DFT results

r²SCAN predicts that F interstitial transport along the (110) twin in MnP-structured NiSi (remark: not checked against measurements; some host atoms leave their sites in the lowest form) has an energy of the defect at the boundary minus that of the same defect in bulk NiSi of -0.86 eV.